[HSE] tetragonal U₂MnCo₃Si₄ (#115): computed band gap = 0.0 eV
[HSE] LaNi2SnP (P4/nmm): computed band gap = 0.0 eV